m-hafnia, N interstitial next to a Ta dopant on a Hf site, charge -3, spin 1/2, about C1 symmetry, nucleus: Hf with 7 O at 2.06 to 2.20 Å, 3.38 Å from the atom with the most spin by DD-PBE0 on HSE06 geometries (remark: hardly checked against measurements for such a metal; the isotropic part lacks core polarization) → isotropic ¹⁷⁷Hf hyperfine coupling a 9.81 MHz, axial ¹⁷⁷Hf hyperfine coupling b (A∥ = a + 2b) 0.45 MHz
protolytic elimination of CH4 from TaH2(CH3)Cl2 + H2 to form TaH3Cl2 in the gas phase by r²SCAN-D4//ωB97X-D3(BJ) (remark: the same calculation in ωB97M-V missed its lab check on activation energies) → activation enthalpy at 298 K (from separated reactants, singlet path) 65.6 kJ/mol
MoO2Br2 adsorbed on Mo(110) precovered with 10.7 CO per nm², 1.12 nm² cell by RPBE//rev-vdW-DF2 (remark: the same calculation in rev-vdW-DF2 missed its lab check on clean surfaces; it may split as it lands) → adsorption energy (negative if bound) 2.05 eV, change in adsorption energy from the clean surface (positive if weaker) 5.35 eV
HF on Si-terminated ZrSi2(021) (cell axes c < a < b) by rev-vdW-DF2 → zero-point energy change on adsorption 0 eV, net Bader charge on the adsorbate -0.20 e, work function change on adsorption (one adsorbate per 0.92 nm²) 0.10 eV, highest harmonic wavenumber of the adsorbate 2236 cm-1
reaction Ni(dmap)2* → Ni(dmap)* + dmap* on Ni/Si-terminated NiSi(111) precovered with 2.6 H per nm², 1.54 nm² cell, dmap: 1-dimethylamino-2-propoxide by harmonic transition-state theory on RPBE//rev-vdW-DF2 (remark: may be too fast, as any rise to the separated fragments isn't counted) → log10 of the forward rate constant in s⁻¹ (200 °C) 11.6, log10 of the forward rate constant in s⁻¹ (300 °C) 11.8, log10 of the forward rate constant in s⁻¹ (400 °C) 12.0, log10 of the reaction probability per collision from the gas (300 °C, if the layer doesn't block it) 0.0
bare Al(111), ordered monolayer of the phosphonic acid C6H7O3P (R-PO(OH)2 → RPO3* + H2, R = phenyl), 4.15 molecules per nm², 2 per cell by rev-vdW-DF2 (remark: this kind of calculation missed its lab check; such tilts were far too large) → mean tilt of the tails from the surface normal 1 degrees
amorphous Ga2O3, O atom (bonded to 3 Ga; 3.18 Å from the defect) at an O vacancy with one H 2.9 Å away (charge -1; as H on metal; the missing O was bonded to 3 Ga; the metals nearest to the vacant site are Ga at 1.3 Å, Ga at 1.6 Å, Ga at 2.6 Å, Ga at 3.5 Å and Ga at 3.5 Å) by LAK on r²SCAN geometries (remark: such values missed their lab check; a learned potential made the glass; metals trap two of the electrons; the sign means little, as η is near 1) → quadrupole coupling C_Q of ¹⁷O -4.79 MHz
TaI5* → TaI4* + I* step on Si-terminated TaSi2(10-12) at a N(CH3)2 precoverage of 3.9 nm⁻², surface cell area 1.53 nm² by RPBE//rev-vdW-DF2 (remark: the surface itself rearranges; the clean surface was searched harder than the layer; it binds differently on the clean surface; the clean surface's value is doubtful) → energy of the transition state less that on the clean surface, both relative to the gas 2.25 eV
protolytic elimination of HCl from Ta(NH2)3Cl2 + NH3 to form Ta(NH2)4Cl in the gas phase by ωB97X-D3(BJ) → reaction entropy at 298 K and 1 bar 0.5 J/(mol K), zero-point contribution to the reaction enthalpy -7.7 kJ/mol
HfZrO4 (HZO) (space group Pc), vacancy on the Zr sublattice next to a vacancy on the O sublattice, O position, neighbour shell 1 Hf + 2 Zr averaging 2.11 Å, spin moment 0 μB at q = 0, 1 μB at q = -1 by HSE06 (remark: one charge is never the lowest (negative U); the carrier changes its orbital on the way; from an extrapolated curve; such barriers missed their lab check, and real ones can be far lower) → classical capture barrier from the configuration-coordinate curves (electron capture at charge 0) 0.00 eV, Marcus capture barrier (electron capture at charge 0) 0.01 eV
In-Ga-Zn oxide (amorphous, 3:1:1 metal atomic ratio), In atom (with a share of the trapped electrons; neighbours O at 2.07, 2.24, 2.25 and 2.36 Å; nearest metal Zn at 2.56 Å; 3.49 Å from the defect) at interstitial H (charge -1; as a hydroxyl; nearest metals Zn at 2.6 Å, In at 2.9 Å, In at 2.9 Å, Ga at 3.0 Å and In at 3.1 Å) by LAK on r²SCAN geometries (remark: such values missed their lab check, which had only other elements; a learned potential made the glass; it may ionize in a larger cell; metals trap two of the electrons, and in HSE06 such forms are almost never as stable as charge +1) → quadrupole coupling C_Q of ¹¹⁵In -409 MHz, field-gradient asymmetry η 0.45
gas-phase ion-pair formation e⁻ + BMe2(hfac) → BMe(hfac)⁺ + CH3⁻ + e⁻, hfac: hexafluoroacetylacetonato by PBE0-D3(BJ)//ωB97X-D3(BJ) (remark: not checked against measurements) → thermochemical threshold energy at 0 K 9.27 eV
an O vacancy near the interface of orthorhombic HfO2(100) on amorphous SiO2, 2.1 Å into the amorphous SiO2 from interface 2, at a site bonded to 2 Si, Fermi level at the VBM of orthorhombic HfO2, against O2 molecules by r2SCAN (remark: one site in one model; not checked against measurements) → formation energy (charge +1) 5.37 eV, formation energy (charge 0) 5.27 eV
Q³ α-cristobalite SiO2(101) surface (4.9 SiOH nm⁻²), band of the antisymmetric Ru-C stretch of CH bonded to two C and Ru (mixed with the skeletal bend at CH bonded to two C and Ru; one mode per cell) at the reacting site before the step O-Ru(C5H5)* + H2O + H2O → O-Ru(OH)* + CpH + H2O (earlier: RuCp2 binds at O-H and loses Cp as CpH), cell area 1.6 nm² by rev-vdW-DF2 → mean length of the stretching bonds 2.096 Å
Ge(111) with a monolayer of H (one on each outermost Ge atom), etch step (*Ge)GeH3 + H2O(g) → *GeH + GeH3(OH)(g) (H2O breaking the last Ge-Ge back bond), 1.25 nm² surface cell by HSE06-D3(BJ)//r²SCAN+rVV10 with a CCSD(T) cluster correction (remark: r2SCAN+rVV10 missed its lab check on barriers) → activation barrier (from the adsorbed state) 1.82 eV, transition-state energy (relative to the separated reactants) 1.71 eV, reverse barrier (from the adsorbed products) 1.40 eV, overall barrier (largest rise from any state to a later one, desorption included) 1.82 eV
reaction Hf(CpH)Cl* → Hf(CpH)* + Cl* on Hf/N-terminated HfN(100) by r²SCAN+rVV10//rev-vdW-DF2 (remark: the same calculation in rev-vdW-DF2 missed its lab check) → activation barrier from the adsorbed reactant 0.96 eV
C dangling bond (backed by three Si, a C adatom over a second-layer C) near the interface of SiO2 on the polar faces of 4H-SiC (model 2), 0.5 Å into the amorphous SiO2 from interface 1, the Si face, (0001), of 4H-SiC against SiO2, total charge 0, reaction: C• + H2 → C-H + H by r²SCAN + harmonic transition-state theory (remark: one path at one site in one model; the released atom ends up bonded, not free; only H's modes are counted; no tunnelling; the same calculation in HSE06 missed its lab check) → kinetic isotope effect on the forward rate, hydrogen over deuterium (at 125 °C) 3.2, kinetic isotope effect on the forward rate, hydrogen over deuterium (at 400 °C) 2.4, kinetic isotope effect on the reverse rate, hydrogen over deuterium (at 125 °C) 5.0, kinetic isotope effect on the reverse rate, hydrogen over deuterium (at 400 °C) 2.6
Ti(OiPr)4 adsorbed on chlorinated rutile TiO2(110), with 2.6 terminal Cl and 2.6 bridging Cl per nm², molecular adsorbate, areal density 0.44 nm⁻² by RPBE-D3//r²SCAN+rVV10 (remark: not checked against measurements; partly dissociated, with a bond stretched by over 18%; depends on the slab's thickness; a bond of the surface opens) → adsorption energy (negative if bound) -1.39 eV
aqueous cleavage of the Si-As bond of SiF3-AsH2 (a cluster model of arsenic-doped silicon) by water, 3 additional explicit water molecules, pure water, associative mechanism by r²SCAN-D4/SMD//B3LYP-D4 (remark: this method missed its lab check; the change with temperature is unreliable) → log10 of the Eyring rate per bond in s⁻¹ (80 °C, in pure water) 6.1, log10 of the Eyring rate per bond in s⁻¹ (160 °C, in pure water) 5.8
ZrC (space group Fm-3m), Ni migration by the vacancy mechanism, on Zr's site, paired with a vacancy of Zr by optB86b-vdW on r²SCAN geometries (remark: not checked against measurements) → solute-vacancy binding energy (positive if they attract) 2.50 eV
wurtzite-structure GaN containing 8.33 at.% lithium and 16.7 at.% zirconium relative to total cations, zero stress, one Ga36Zr8Li4N48 SQS supercell, best unconstrained minimum-energy path found for switching 48 f.u. by r²SCAN+rVV10 (remark: not checked against measurements) → switching barrier 82.3 meV per formula unit
gaseous WO(NH2), name: amidooxotungsten by binary-encounter-Bethe (BEB) theory on G0W0 levels//ωB97X-D3(BJ) (remark: not checked against measurements) → peak total electron-impact ionization cross section 10.2 Å², electron energy at the peak of the ionization cross section 74 eV
ZrCl4* on bixbyite Y2O3(111) fluorinated to 9.3 F per nm², molecular adsorbate, areal density 0.52 nm⁻² by HSE06-D3//r²SCAN+rVV10 (remark: not checked against measurements; one of several forms of this termination) → adsorption energy (negative if bound) -2.91 eV
the reaction H2* → 2 H* on Rh(111) precovered with 2.5 Me-amd per nm², 1.57 nm² cell, Me-amd: N,N'-dimethylacetamidinate by harmonic transition-state theory on optB88-vdW//rev-vdW-DF2 (remark: the same calculation in rev-vdW-DF2 missed its lab check on clean surfaces' barriers) → log10 of the backward rate constant in s⁻¹ (300 °C, per site at unit coverages) 8.1, log10 of the reaction probability per collision from the gas (300 °C, if the layer doesn't block it) -0.1
rock salt AlN with Mg on 12.5% of the cation sites and W on 4.17% of the cation sites, stress-free, one quasi-random Al40Mg6W2N48 cell by r²SCAN+rVV10 → effective coordination number of Al 5.9, mean bond length of Al 2.027 Å, effective coordination number of Mg 5.9, mean bond length of Mg 2.115 Å, effective coordination number of W 5.7, mean bond length of W 2.000 Å
reaction Ru(EtCp)2* → Ru(EtCp)* + (EtCp)* on Ru(10-15) by harmonic transition-state theory on RPBE//rev-vdW-DF2 (remark: an adsorbate's ring lies on the surface, and has nearly left its metal) → log10 of the backward rate constant in s⁻¹ (300 °C, per site at unit coverages) -9.2
α-Al2O3 (space group R-3c), Os on Al's site, charge -2, spin 1/2, about C1 symmetry, nucleus: O with 3 Al at 1.74 to 1.89 Å and 1 Os at 2.39 Å, 2.39 Å from the atom with the most spin by r²SCAN on HSE06 geometries (remark: this charge is never the stable one) → quadrupole coupling eQVzz/h of ¹⁷O 1.97 MHz, net spin on the atom (in its Voronoi cell) 0.149 electrons
CN(ads) → C(ads) + N(ads) on CoAl(110) with Al/Co termination by RPBE//rev-vdW-DF2 (remark: not checked against measurements) → reaction energy (each species adsorbed separately) 0.34 eV
interstitial O near the interface of Al2O3 on 4H-SiC(0001), 0.4 Å into the amorphous Al2O3 from interface 2, the C face, (000-1), of 4H-SiC against Al2O3, bonded to 1 C + 2 Si at charge +2, bonded to 1 Al + 1 C at charge -2 by HSE06 (remark: one site in one model; its depth differs with its charge; this method missed its lab check) → transition level above valence band of 4H-SiC (+2/0) 0.21 eV, transition level below conduction band of 4H-SiC (+2/0) 2.93 eV, transition level above valence band of amorphous Al2O3 (+2/0) 2.61 eV, transition level below conduction band of amorphous Al2O3 (+2/0) 2.82 eV
TS1 for cleavage of the Si–N bond of SiF3–NHSi(OH)3 (silicon nitride cluster model) by aqueous H3PO4, 3 further explicit waters, etchant at 1 mol/L, associative path; at this point: Si-O forms by ωB97M-V/SMD//B3LYP-D4 (remark: the vibrations don't confirm a saddle) → Si-N Wiberg bond order (bond to the leaving group) 0.83, intrinsic atomic orbital charge on the central Si 2.06 e, intrinsic atomic orbital charge on the leaving N -1.23 e, Si-O Wiberg bond order (forming bond) 0.10
hydroxylated w-ZnO(0001) with a bridging OH coverage of 5.6 nm⁻², surface Zn atom (bonded to 5 O, and to Cl of the adsorbate; 0.9 Å below the adsorbate-free surface's top heavy atom) beside intact adsorbed AlCl3, coverage = 0.92/nm2 by r²SCAN ΔSCF on r²SCAN+rVV10 geometries (remark: its lab check passed, but had no case like this; the slab has an unscreened polarization field; partly dissociated, with a bond stretched by over 18%; the slab's own field lowers the top's lines by roughly 0.2 eV against the substrate's; its calibration, in a metal, may not carry over; at best metastable, as a reacted form is lower; a bond of the surface opens) → core-level Zn 2p3/2 binding energy (from the vacuum level of the adsorbate-free surface, calibrated to one measured line) 1024.15 eV
W(110)/Al0.67Sc0.33N(0001)/Mo(110) capacitor, listed top to bottom, with wurtzite Al0.67Sc0.33N, short-circuited, 8 cation planes thick, ordered alloy with zigzag chains of the rarer cation, bcc Mo and bcc W strained to fit the film, abrupt single-domain model by TASK on r²SCAN+rVV10 geometries (remark: not checked against measurements; such voltages were far off in lab checks, mostly with the wrong sign) → built-in voltage (top electron barrier minus bottom, at zero displacement field) -0.01 V